Computed values

Task: estimate the MACE-MPA-0 (machine-learned potential) result for Cs2SiH6 (Fm-3m).
Answer: aggregate compressional wave velocity VP 3.165 km/s, vt (polycrystal) 1.486 km/s and θD from elastic constants 191.0 K

Task: estimate the PET-OMAD-S (machine-learned potential) result for rock-salt AgCl (Fm-3m).
Answer: aggregate compressional wave velocity VP 3.297 km/s, vt (polycrystal) 1.163 km/s and θD from elastic constants 144.6 K
In the lab, it shows a longitudinal speed of sound of 3.132 km/s (rock salt, 293 K, Hill average of single-crystal constants, ultrasonic pulse), a transverse speed of sound of 1.194 km/s (rock salt, 293 K, Hill average of single-crystal constants, ultrasonic pulse) and a Debye temperature of 183 K.

Q: What does PBEsol give for HfRuIrAl intermetallic (F-43m)?
A: The aggregate compressional wave velocity VP is 5.392 km/s, the vt (polycrystal) is 3.010 km/s and the θD from elastic constants is 404.4 K.

Q: What does PET-OMAD-S (machine-learned potential) give for GaTaO4 (F-43m)?
A: The aggregate compressional wave velocity VP is 5.792 km/s, the vt (polycrystal) is 2.215 km/s and the θD from elastic constants is 255.5 K.

Task: estimate the PBEsol result for TiCuAg intermetallic (P6_3/mmc).
Answer: aggregate compressional wave velocity VP 5.048 km/s, vt (polycrystal) 2.514 km/s and θD from elastic constants 343.9 K

Task: estimate the HSE06 result for MnFeCoSn (Pmmm) (remark: doubtful: it relaxed to a cell whose proportions differ from the given one's by over 8%).
Answer: aggregate compressional wave velocity VP 4.875 km/s, vt (polycrystal) 2.919 km/s and θD from elastic constants 385.7 K

Q: What does PBEsol give for AcLaTl2SeS3 (Pm)?
A: The aggregate compressional wave velocity VP is 3.224 km/s, the vt (polycrystal) is 1.764 km/s and the θD from elastic constants is 189.0 K.

Task: estimate the PBEsol result for MnRhPtAu intermetallic (Pmmm).
Answer: aggregate compressional wave velocity VP 4.579 km/s, vt (polycrystal) 2.340 km/s and θD from elastic constants 319.3 K

Task: estimate the PBEsol result for WTaGe2Si2 (Cm).
Answer: aggregate compressional wave velocity VP 6.106 km/s, vt (polycrystal) 3.803 km/s and θD from elastic constants 510.4 K

Q: What does PBEsol give for Hf2TiIr9 intermetallic (P-3m1)?
A: The aggregate compressional wave velocity VP is 5.195 km/s, the vt (polycrystal) is 2.897 km/s and the θD from elastic constants is 391.5 K.

Q: What does PBEsol give for Na3Ba2CaP2Sb (Amm2)?
A: The aggregate compressional wave velocity VP is 4.252 km/s, the vt (polycrystal) is 2.555 km/s and the θD from elastic constants is 278.4 K.

Q: What does PBEsol give for Cd6SeS3Te2 (C2)?
A: The aggregate compressional wave velocity VP is 3.655 km/s, the vt (polycrystal) is 1.687 km/s and the θD from elastic constants is 185.9 K.